Simulation summary

When Ge<sub>2</sub>SbInSe<sub>5</sub> in #156 is calculated with rVV10, the energy of formation is -0.3 eV/atom.
When GeBi<sub>3</sub>SbTe<sub>7</sub> in #156 is calculated with rev-vdW-DF2, the energy of formation is -0.2 eV/atom.
When LiVF4 in I41md is calculated with PBE (remark: doubtful: it includes the strain energy of another functional's geometry), the energy of formation is -2.9 eV/atom.
When ordered WSe<sub>0.5</sub>Te<sub>1.5</sub> in #187 (15% unlike-species pairs, P3m1 ordering) is calculated with r2SCAN+rVV10, the energy of formation is -0.2 eV/atom.